DFT results

PBEsol predicts that MgAl in R-3m (-3% uniaxial strain along [1-100]) has an average volume per atom of 18.9 Å³/atom.

PBEsol predicts that NiTa<sub>2</sub>O<sub>6</sub> in P-1 has a lattice parameter a of 4.979 Å, a b lattice parameter of 7.382 Å, a lattice parameter c of 9.168 Å, a density ρ of 7.841 g cm⁻³, a ⟨d<sub>NN</sub>⟩ of 1.848 Å and a minimum distance from Ta to its nearest neighbors of 1.772 Å.

PET-OMat-S (machine-learned potential) gives MoReS<sub>4</sub> in P-6m2 (remark: doubtful: it includes the strain energy of another functional's geometry) a ΔH<sub>f</sub> of -0.58 eV per atom.

PBEsol gives BeHgZn2Te4 in C2 (+0.8% biaxial strain in the (001) plane) a first-shell Hg bond distance (max.) of 2.797 Å and a strain component in the direction normal to (001) of -0.591 %.

PBEsol gives Sr2PdTeO6 in I4/m a hole effective mass m<sub>h</sub>* harmonically averaged over directions of 1.269 m_e.

PBE0@PBE predicts that SnGe<sub>2</sub>Se<sub>3</sub> in C2/m (remark: doubtful: the gap is so narrow that the bands may be crossed or inverted) has a theoretical min. direct gap of 0.089 eV.

EAM (force field) gives FePt<sub>2</sub>Ni<sub>2</sub> in Imm2 (remark: without LO-TO splitting) a highest optical phonon frequency at Γ of 266 cm⁻¹.

rigid-ion Morse (force field) predicts that BaCaSn<sub>2</sub>O<sub>6</sub> in Fm-3m has an average volume per atom of 13.5 Å³/atom.

LDA gives MgSnSeTe in P-6m2 (at 0.5 GPa) an average volume per atom of 34.1 Å³/atom.

LDA predicts that GeSn<sub>6</sub>C in Pm has a ΔH<sub>f</sub> of 0.43 eV per atom.

WC predicts that CuPdCo<sub>4</sub>Pt<sub>2</sub> in P2/m has a theoretical VBM–CBM gap of 0.00 eV.

MACE-MPA-0 (machine-learned potential) gives PdPtNi in P3m1 (remark: without LO-TO splitting) a highest optical phonon frequency at Γ of 235 cm⁻¹.